* AgUF₆ (#132): r²SCAN+U electron density of states mass 21 m_e, effective density of conduction states at 300 K 2.5e+21 per cm³, distance to the next conduction band of its spin 0.00 eV, hole mass 7.7 m_e, hole density of states mass 5.6 m_e, effective density of valence states at 300 K 3.3e+20 per cm³
* Li₃Pm₃ZrSe₈ (#166): r²SCAN+rVV10 electron density of states mass 0.56 m_e, effective density of conduction states at 300 K 1.1e+19 per cm³, distance to the next conduction band 0.14 eV, hole mass 0.78 m_e, hole density of states mass 1.9 m_e, effective density of valence states at 300 K 6.4e+19 per cm³
* Sn₂P₅O₁₅ (#7): DFT (r2SCAN) electron density of states mass 9.7 m_e, effective density of conduction states at 300 K 7.5e+20 per cm³, distance to the next conduction band of its spin 3.30 eV, hole density of states mass 17 m_e, effective density of valence states at 300 K 1.8e+21 per cm³, distance to the next valence band of its spin 0.39 eV
* Sr₃CaMn₂Ti₂O₁₂ (#35): r²SCAN+U electron density of states mass 1.6 m_e, effective density of conduction states at 300 K 4.9e+19 per cm³, distance to the next conduction band of its spin 0.00 eV, distance to the conduction bottom of the other spin 0.02 eV, hole mass 1.8 m_e, hole density of states mass 3.5 m_e
* C₂₂H₂₇Cl₂NPb (#5): r²SCAN+rVV10 electron density of states mass 4.2 m_e, effective density of conduction states at 300 K 2.2e+20 per cm³, distance to the next conduction band 0.03 eV, hole mass 8.2 m_e, hole density of states mass 11 m_e, effective density of valence states at 300 K 9.2e+20 per cm³
* CsGaH₃ (#2): DFT (r2SCAN) electron density of states mass 0.79 m_e, effective density of conduction states at 300 K 1.8e+19 per cm³, distance to the next conduction band 0.66 eV, hole mass 2.5 m_e, hole density of states mass 3.6 m_e, effective density of valence states at 300 K 1.7e+20 per cm³
* Cs₂NaC₆N₉ (#176): DFT (r2SCAN) electron density of states mass 0.81 m_e, effective density of conduction states at 300 K 1.8e+19 per cm³, distance to the next conduction band 0.20 eV, hole density of states mass 32 m_e, effective density of valence states at 300 K 4.5e+21 per cm³, distance to the next valence band 0.00 eV
* CsYSeS (#164): r²SCAN+rVV10 electron density of states mass 1.2 m_e, effective density of conduction states at 300 K 3.2e+19 per cm³, distance to the next conduction band 0.29 eV, hole mass 0.88 m_e, hole density of states mass 2.1 m_e, effective density of valence states at 300 K 7.6e+19 per cm³
* Li₄PdHfO₆ (#5): DFT (r2SCAN) electron density of states mass 5.0 m_e, effective density of conduction states at 300 K 2.8e+20 per cm³, distance to the next conduction band 0.16 eV, hole mass 3.7 m_e, hole density of states mass 7.0 m_e, effective density of valence states at 300 K 4.7e+20 per cm³
* NiSnF6·6H2O (R-3): r²SCAN+U+rVV10 electron density of states mass 0.61 m_e, effective density of conduction states at 300 K 1.2e+19 per cm³, distance to the next conduction band of its spin 1.15 eV, distance to the conduction bottom of the other spin 0.01 eV, hole mass 9.0 m_e, hole density of states mass 11 m_e
* CaCeO₂Te (#107): DFT (r2SCAN) electron density of states mass 33 m_e, effective density of conduction states at 300 K 4.7e+21 per cm³, distance to the next conduction band 0.00 eV, hole mass 0.70 m_e, hole density of states mass 5.7 m_e, effective density of valence states at 300 K 3.4e+20 per cm³
* RbSr₂US₅ (#71): r²SCAN+rVV10 electron density of states mass 6.2 m_e, effective density of conduction states at 300 K 3.9e+20 per cm³, distance to the next conduction band of its spin 0.03 eV, hole density of states mass 23 m_e, effective density of valence states at 300 K 2.8e+21 per cm³, distance to the next valence band of its spin 0.04 eV
* Tb₂GeBr₂ (#164): r²SCAN+rVV10 electron density of states mass 1.0 m_e, effective density of conduction states at 300 K 2.6e+19 per cm³, distance to the next conduction band 2.50 eV, hole mass 1.1 m_e, hole density of states mass 2.3 m_e, effective density of valence states at 300 K 9e+19 per cm³
* Cu₂MgSiTe₄ (#121): r²SCAN+rVV10 electron density of states mass 0.60 m_e, effective density of conduction states at 300 K 1.2e+19 per cm³, distance to the next conduction band 0.41 eV, hole mass 0.53 m_e, hole density of states mass 1.5 m_e, effective density of valence states at 300 K 4.5e+19 per cm³
* NaPtPaS₃ (#63): DFT (r2SCAN) electron density of states mass 16 m_e, effective density of conduction states at 300 K 1.6e+21 per cm³, distance to the next conduction band 0.00 eV, hole mass 1.5 m_e, hole density of states mass 3.9 m_e, effective density of valence states at 300 K 1.9e+20 per cm³
* BiV₃O₉ (#20): DFT (r2SCAN) electron density of states mass 10 m_e, effective density of conduction states at 300 K 8.5e+20 per cm³, distance to the next conduction band 0.00 eV, hole mass 3.3 m_e, hole density of states mass 6.3 m_e, effective density of valence states at 300 K 4e+20 per cm³
* LiCaCrF6 (P312): r²SCAN+U electron density of states mass 10 m_e, effective density of conduction states at 300 K 8.3e+20 per cm³, distance to the next conduction band of its spin 0.03 eV, distance to the conduction bottom of the other spin 0.83 eV, hole mass 24 m_e, hole density of states mass 22 m_e
* KCdBO3 (P63/mmc): DFT (r2SCAN) electron density of states mass 0.47 m_e, effective density of conduction states at 300 K 8.1e+18 per cm³, distance to the next conduction band 1.60 eV, hole mass 1.7 m_e, hole density of states mass 2.4 m_e, effective density of valence states at 300 K 9.1e+19 per cm³
* LiMnIO6 (P312): DFT (r2SCAN) electron density of states mass 2.8 m_e, effective density of conduction states at 300 K 1.2e+20 per cm³, distance to the next conduction band of its spin 0.29 eV, hole mass 2.8 m_e, hole density of states mass 2.7 m_e, effective density of valence states at 300 K 1.1e+20 per cm³
* Na₄CrSbO₆ (#5): r²SCAN+U electron density of states mass 0.50 m_e, effective density of conduction states at 300 K 9e+18 per cm³, distance to the next conduction band of its spin 0.67 eV, hole mass 20 m_e, hole density of states mass 12 m_e, effective density of valence states at 300 K 1.1e+21 per cm³
* MgZn₂Br₆ (#15): r²SCAN+rVV10 electron density of states mass 0.32 m_e, effective density of conduction states at 300 K 4.6e+18 per cm³, distance to the next conduction band 1.04 eV, hole mass 1.8 m_e, hole density of states mass 3.4 m_e, effective density of valence states at 300 K 1.6e+20 per cm³
* C₁₂H₁₄I₂N₂O₈ (#2): r²SCAN+rVV10 electron density of states mass 5.2 m_e, effective density of conduction states at 300 K 3e+20 per cm³, distance to the next conduction band 0.12 eV, hole mass 15 m_e, hole density of states mass 12 m_e, effective density of valence states at 300 K 1e+21 per cm³
* Al2(SeO4)3 (R-3): DFT (r2SCAN) electron density of states mass 0.62 m_e, effective density of conduction states at 300 K 1.2e+19 per cm³, distance to the next conduction band 1.24 eV, hole mass 12 m_e, hole density of states mass 18 m_e, effective density of valence states at 300 K 2e+21 per cm³
* C₈H₁₂N₂NiO₄S (#26): r²SCAN+rVV10 electron density of states mass 9.4 m_e, effective density of conduction states at 300 K 7.3e+20 per cm³, distance to the next conduction band of its spin 0.00 eV, distance to the conduction bottom of the other spin 0.83 eV, hole mass 4.7 m_e, hole density of states mass 6.6 m_e
* RbBa₂CrBr₈ (#10): r²SCAN+U+rVV10 electron density of states mass 12 m_e, effective density of conduction states at 300 K 1.1e+21 per cm³, distance to the next conduction band of its spin 0.12 eV, hole mass 2.6 m_e, hole density of states mass 5.7 m_e, effective density of valence states at 300 K 3.4e+20 per cm³
* C₁₃H₁₅NO₄Zn (#2): r²SCAN+rVV10 electron density of states mass 8.8 m_e, effective density of conduction states at 300 K 6.6e+20 per cm³, distance to the next conduction band 0.01 eV, hole mass 5.6 m_e, hole density of states mass 6.8 m_e, effective density of valence states at 300 K 4.5e+20 per cm³
* MnTiO₃ (#62): r²SCAN+U electron density of states mass 1.7 m_e, effective density of conduction states at 300 K 5.8e+19 per cm³, distance to the next conduction band of its spin 0.02 eV, hole mass 4.7 m_e, hole density of states mass 10 m_e, effective density of valence states at 300 K 8.5e+20 per cm³
* KMnP₃O₉ (#146): r²SCAN+U electron density of states mass 0.55 m_e, effective density of conduction states at 300 K 1e+19 per cm³, distance to the next conduction band of its spin 1.09 eV, hole mass 30 m_e, hole density of states mass 17 m_e, effective density of valence states at 300 K 1.7e+21 per cm³
* CdS (I4/m): r²SCAN+rVV10 electron density of states mass 0.21 m_e, effective density of conduction states at 300 K 2.5e+18 per cm³, distance to the next conduction band 2.18 eV, hole mass 0.83 m_e, hole density of states mass 1.3 m_e, effective density of valence states at 300 K 3.6e+19 per cm³ [lab value: CdS (wurtzite, zincblende): hole mass = 0.8 m_e (300 K)]
* IrGa₃ (#136): DFT (r2SCAN) electron density of states mass 0.73 m_e, effective density of conduction states at 300 K 1.6e+19 per cm³, distance to the next conduction band 0.00 eV, hole mass 0.79 m_e, hole density of states mass 3.1 m_e, effective density of valence states at 300 K 1.4e+20 per cm³
* infinite-layer CaCuO₂: DFT (r2SCAN) electron density of states mass 1.6 m_e, effective density of conduction states at 300 K 5.1e+19 per cm³, distance to the next conduction band of its spin 4.28 eV, hole mass 0.45 m_e, hole density of states mass 3.9 m_e, effective density of valence states at 300 K 2e+20 per cm³
* KSr₂IO₆ (#14): DFT (r2SCAN) electron density of states mass 0.65 m_e, effective density of conduction states at 300 K 1.3e+19 per cm³, distance to the next conduction band 0.30 eV, hole mass 7.7 m_e, hole density of states mass 11 m_e, effective density of valence states at 300 K 8.8e+20 per cm³